According to GGA-PBEsol, Cu<sub>4</sub>CdCaO<sub>6</sub> (space group Pmm2) (+3% biaxial strain in the (100) plane) (remark: without LO-TO splitting) has a highest-frequency Γ mode without LO–TO splitting of 588 cm-1.
According to r²SCAN, L12 SnNi<sub>3</sub> (remark: without LO-TO splitting) has a highest-frequency Γ mode without LO–TO splitting of 261 cm-1.
At the MACE-MPA-0 (machine-learned potential) level, Ga<sub>4</sub>InMgO<sub>8</sub> (space group F-43m) shows a bulk modulus B of 141 GPa.
According to GFN1-xTB (tight binding), Al<sub>2</sub>GaIn<sub>2</sub>P<sub>5</sub> (space group I-4m2) has a polycrystalline shear modulus in the Voigt-Reuss-Hill approximation of 31.21 GPa, an E<sub>Hill</sub> of 81.64 GPa, an elastic stiffness constant C<sub>11</sub> of 120.5 GPa, an elastic stiffness constant C<sub>12</sub> of 36.80 GPa, an elastic stiffness constant C<sub>13</sub> of 57.01 GPa and an elastic stiffness constant C<sub>33</sub> of 95.40 GPa.
At the GGA-PBEsol level, In3GaP3Sb (space group R3m) shows a lowest optical-branch frequency at the BZ center (negative for an imaginary mode) of 37.56 cm-1.
According to MGGAC, Cs3NaMo2O8 (space group P-3m1) (remark: doubtful) has a hole effective mass (harmonic mean over directions) of 4.927 m0.
At the EAM (force field) level, NiPtAl<sub>4</sub> (space group Cmmm) (remark: doubtful: it relaxed to a cell whose proportions differ from the given one's by over 8%; without LO-TO splitting) shows a highest-frequency Γ mode without LO–TO splitting of 315 cm-1.
At the HSE level, ZrLa<sub>2</sub>BaO<sub>6</sub> (space group R3) shows a CBM effective mass of 0.56 m0.
At the GGA-PBEsol level, NbFr<sub>2</sub>SeCl<sub>5</sub> (space group I4mm) (-1.5% uniaxial strain along [001]) shows a volume per atom of 31.6 Å³ per atom.
According to PET-OMAD-S (machine-learned potential), TaAu2 (space group P6/mmm) (remark: without LO-TO splitting) has a highest-frequency Γ mode without LO–TO splitting of 185 cm-1.
At the HSE level, MgSnO3 (space group C2/m) shows a calculated direct band gap of 4.006 eV.
At the MACE-MPA-0 (machine-learned potential) level, RhPtMo<sub>2</sub> (space group I4/mmm) shows an elastic stiffness constant C<sub>44</sub> of 191.1 GPa, a Poisson's ratio (Hill) of 0.273, a polycrystalline longitudinal sound velocity of 6.004 km s⁻¹, a polycrystalline shear wave velocity of 3.354 km s⁻¹ and a θ<sub>D</sub>^el of 449.5 K.